Computed values

Within LAK, La on Hf's site in a stack of amorphous HfO2 and amorphous SiO2 between TiN(001) electrodes with 1.7 more O per nm² (8.7 Å from the electrode's outer plane at interface 1 (with the amorphous HfO2) and 3.5 Å from the boundary between the oxides, in the amorphous HfO2, at a site bonded to 7 O, 8.6×10¹³ per cm²) (remark: one site in one model) is found to have a charge state at the electrode's Fermi level of -1 e, a number of Bader electrons that the electrode gains from the defect of -0.43 and a Bader charge of the La atom of 2.14 e.